First-principles data

HSE06 + Boltzmann transport with a constant relaxation time run on antiperovskite La3InN in #221, r2SCAN structure (remark: the same calculation in r2SCAN missed its lab check on Hall coefficients for a constant mean free path; without dispersion, so weakly bound layers or chains may lie too far apart) finished: ordinary low-field Hall coefficient RH at 295 K (negative for electrons) = -5.42 ×10⁻¹⁰ m³/C
r2SCAN + Boltzmann transport with a constant relaxation time run on hexagonal Mg2Ni in #180, r2SCAN structure (remark: this method missed its lab check on Hall coefficients for a constant mean free path; the mean Hall coefficient's sign depends on the scattering that is assumed) finished: ordinary RH (B ∥ a, B → 0, 295 K) = 1.44 ×10⁻¹⁰ m³/C, ordinary Hall coefficient R0 in the low-field limit (T = 295 K, H ∥ c, negative for electrons) = 0.656 ×10⁻¹⁰ m³/C, directional mean of the ordinary Hall coefficient for ωcτ ≪ 1 at 295 K (RH < 0 for electrons) = 1.18 ×10⁻¹⁰ m³/C